Relaxed structures from a DFT study of the gas-phase abstraction Cu(iPr-amd) + NH2 → Cu(CH3CH(CH3)NC(CH2)NCH(CH3)CH3) + NH3; iPr-amd: N,N'-diisopropylacetamidinate

They can include metastable forms and fragments. Learned potentials proposed many of the starting structures.

The reactants' complex (8 C, 1 Cu, 19 H and 3 N atoms, doublet), relaxed in ωB97X-D3(BJ):
31
pbc="F F F"
Cu 0.67 -0.102 1.559
C -0.924 0.144 -2.016
H -1.33 -0.814 -2.36
H -0.164 0.481 -2.737
H -1.733 0.89 -2.015
C -0.313 0.035 -0.642
N 0.198 1.062 0.021
C 0.098 2.453 -0.371
H 0.057 2.525 -1.475
C 1.35 3.19 0.103
H 2.253 2.746 -0.343
H 1.439 3.109 1.199
H 1.312 4.258 -0.166
C -1.172 3.093 0.201
H -2.074 2.566 -0.148
H -1.257 4.153 -0.09
H -1.155 3.035 1.302
N -0.205 -1.081 0.064
C -0.498 -2.423 -0.397
H -1.412 -2.414 -1.021
C 0.653 -2.987 -1.236
H 0.438 -4.013 -1.578
H 1.578 -3.006 -0.637
H 0.839 -2.361 -2.123
C -0.778 -3.301 0.822
H 0.104 -3.319 1.483
H -1.012 -4.336 0.524
H -1.624 -2.901 1.401
N 1.394 -0.204 3.198
H 2.372 -0.363 3.404
H 0.895 -0.112 4.073
